Calculated properties

MgZr2N3 (Pnma) by GGA-PBEsol -> density of states within about 0.4 eV of the Fermi level 0.167 states/eV per atom
Y₆ZnTe₂ (No. 189), V_Y⁰ defect (11-fold site), 27 atoms/cell by HSE -> density of states within about 0.4 eV of the Fermi level 0.814 states/eV per atom
PdNi₃Se₆ (No. 146), Pdᵢ⁰ defect, 30 atoms/cell by HSE -> density of states within about 0.4 eV of the Fermi level 0.446 states/eV per atom
In₃AsSb₂ (No. 36) by GGA-PBEsol -> density of states within about 0.4 eV of the Fermi level 0.346 states/eV per atom
Nb6RhAu (Pm-3), Pt substituting for Au, 1 in 4 by r²SCAN -> density of states within about 0.4 eV of the Fermi level 0.974 states/eV per atom
Y₂AgCu₄Ga₃ (No. 115), V_Ga⁰ defect (5-fold site), 30 atoms/cell by r²SCAN -> density of states within about 0.4 eV of the Fermi level 0.505 states/eV per atom
RhCu₇ (No. 225), V_Cu⁰ defect (next to 12 Cu), 32 atoms/cell by GGA-PBEsol (remark: doubtful: the k-mesh, or the interpolation on it, may be too coarse) -> density of states within about 0.4 eV of the Fermi level 0.521 states/eV per atom
ZrTi₂VS₈ (No. 2), Vac_S⁰ defect (site 3 of 4), 36 atoms/cell by r2SCAN+D3(BJ)-ATM -> density of states within about 0.4 eV of the Fermi level 0.257 states/eV per atom, spin polarisation near the Fermi level 80.08 %, net spin moment of the cell 5 μB, largest spin moment on one atom 1.650 μB
Ti₄Ir₇Ge₆ (No. 229), Ge_Ir⁰ defect (6-fold site), 34 atoms/cell by r²SCAN -> density of states within about 0.4 eV of the Fermi level 0.669 states/eV per atom
MoGe (P213) by LDA (VWN) -> density of states within about 0.4 eV of the Fermi level 0.713 states/eV per atom
Pd3Cd (Pm-3m) by DFT-LDA -> density of states within about 0.4 eV of the Fermi level 0.887 states/eV per atom
ZrMo3S5Te3 (P3m1) by HSE06+D3(BJ) -> density of states within about 0.4 eV of the Fermi level 0.155 states/eV per atom, spin polarisation near the Fermi level 34.40 %, largest spin moment on one atom 0.338 μB
MgScZn₃ (No. 11), V_Zn⁰ defect (9-fold site), 40 atoms/cell by HSEsol -> density of states within about 0.4 eV of the Fermi level 0.399 states/eV per atom
Pd₃Au₇ (No. 12), Pt_Au defect (site 3 of 4), doped with 14.3% platinum by optB88-vdW -> density of states within about 0.4 eV of the Fermi level 0.657 states/eV per atom
Ir₄Mg₂CdSi (No. 42) by GGA-PBEsol -> density of states within about 0.4 eV of the Fermi level 0.435 states/eV per atom, energy of mixing from Ir4Cd3Si and Ir4Mg3Si in the I4/mmm structure -29.70 meV/atom
Ca₃LaAl₈ (No. 160), V_Ca⁰ defect (next to 12 Al, 1 Ca and 3 La), 48 atoms/cell by rev-vdW-DF2 -> density of states within about 0.4 eV of the Fermi level 0.538 states/eV per atom
YPdGa₂Al₄ (No. 123), Gaᵢ⁰ defect, 32 atoms/cell by MS1 -> density of states within about 0.4 eV of the Fermi level 0.245 states/eV per atom
Ti4Mn3Rh (Pmmm), Re substituting for Mn (site 1 of 2), 1 in 12 by optPBE-vdW -> density of states within about 0.4 eV of the Fermi level 0.884 states/eV per atom, spin polarisation near the Fermi level -29.70 %, net spin moment of the cell 3.848 μB, largest spin moment on one atom 0.778 μB
ScTiNi (No. 62), Ta_Sc defect, site fraction 1/8 by HSE -> density of states within about 0.4 eV of the Fermi level 0.441 states/eV per atom
MnNi₆Sb (No. 187), Mg_Mn defect, doped with 16.7% magnesium by GGA-PBEsol (remark: not the ground state) -> density of states within about 0.4 eV of the Fermi level 1.117 states/eV per atom, spin polarisation near the Fermi level 6.12 %, net spin moment of the cell 22.94 μB, largest spin moment on one atom 3.380 μB
AgCu6 (I4/mmm), Pt substituting for Ag, 1 in 5 by r2SCAN+SOC -> density of states within about 0.4 eV of the Fermi level 0.279 states/eV per atom
TiTaC₂ (No. 141), Si_C defect, site fraction 1/16 by GGA-PBEsol -> density of states within about 0.4 eV of the Fermi level 0.299 states/eV per atom
Sc4CuTe (P21/m), S substituting for Te, 1 in 4 by HSE -> density of states within about 0.4 eV of the Fermi level 0.657 states/eV per atom
TiAl₂ (No. 141), Mn_Al defect (next to 6 Al and 6 Ti), doped with 12.5% manganese by HSE -> density of states within about 0.4 eV of the Fermi level 0.390 states/eV per atom, spin polarisation near the Fermi level -10.75 %, net spin moment of the cell 2.455 μB, largest spin moment on one atom 3.846 μB
TaMo₃Se₇Te (No. 156), V_Mo⁰ defect (site 1 of 3), 36 atoms/cell by rVV10 -> density of states within about 0.4 eV of the Fermi level 0.426 states/eV per atom
InGa₄AsSb₄ (No. 160) by rMS-RPBEl -> density of states within about 0.4 eV of the Fermi level 0.052 states/eV per atom
SrAu₂Ga₂ (No. 67), Ge_Ga defect (5-fold site), site fraction 1/12 by HSE -> density of states within about 0.4 eV of the Fermi level 0.348 states/eV per atom
TaFe4Zn (F-43m), Mo substituting for Ta, 1 in 4 by GAM (remark: doubtful) -> density of states within about 0.4 eV of the Fermi level 0.851 states/eV per atom, spin polarisation near the Fermi level -28.85 %, net spin moment of the cell 31.7 μB, largest spin moment on one atom 2.335 μB
Au₇Ag₆ (No. 166), Pb_Ag defect (16-fold site), site fraction 1/24 by rMS-RPBEl -> density of states within about 0.4 eV of the Fermi level 0.272 states/eV per atom
RhPt2Zn (Cmmm), neutral Zn vacancy, 32-atom cell by BEEF-vdW -> density of states within about 0.4 eV of the Fermi level 0.808 states/eV per atom
In3PSb2 (P-3m1), neutral P-on-Sb antisite, 24-atom cell by GGA-PBEsol -> density of states within about 0.4 eV of the Fermi level 0.458 states/eV per atom
Cu₂ZnGaTe₄ (No. 121), In_Zn defect, site fraction 1/4 by GGA-PBEsol -> density of states within about 0.4 eV of the Fermi level 0.369 states/eV per atom